DFT results

| crystal | space group | case | functional | remark | result |
|---|---|---|---|---|---|
| MgCdZnO3 | P3m1 | La substituting for Mg, 1 in 4 | LDA | - | calculated maximum gap around the Fermi energy 0.540 eV; calculated energy of the lowest unoccupied state relative to the highest occupied state 0.000 eV |
| AsBaCdF | P4/nmm | - | PBE | - | calculated maximum gap around the Fermi energy 1.099 eV; calculated energy of the lowest unoccupied state relative to the highest occupied state 1.099 eV |
| Cd2MgO6Zn3 | P31m | - | r²SCAN+D3(BJ)-ATM | - | hole effective mass (harmonic mean over directions) 0.602 m0; isotropic shear modulus μ (Hill approximation) 31.20 GPa; Young's modulus E in the Hill approximation 86.66 GPa; maximum zone-centre phonon frequency ω_max of the modelled cell 591.5 1/cm; enthalpy of mixing ΔH_mix from the P3m1 end members CdZnO2 and MgZnO2 -7.997 meV per atom; Poisson's ratio (Hill) 0.389 |
| HfO4Zr (0 1 0) surface | P21/m | 7.1 Å thick film | LAK | - | E_vac − E_VBM 6.17 eV |
| Li2NbO6Ta | R3 | neutral Li vacancy (VLi) (site 1 of 2), 40-site supercell, all Δμ = 0 relative to the elemental phases | PBE | - | defect formation energy 4.97 eV |
| CNNb2 (1 0 0) surface | Imm2 | 9.0 Å thick film | r2SCAN | - | density of states within about 0.2 eV of the Fermi energy 0.578 states/eV per atom |
| Cd4Se3Te | Pmm2 | - | LDA | - | atomic volume 28.9 Å³ per atom |
| Ga2In2SSe3 | P3m1 | Cd replacing Ga (CdGa) (next to 1 Ga and 3 Se), 1 in every 8 substituted | PBE+D3(BJ) | doubtful: the moment doesn't fit the electron count, so bands are partly filled on this k-mesh | M_tot per cell 0.556 Bohr magnetons; max. atomic spin moment ms 0.042 Bohr magnetons |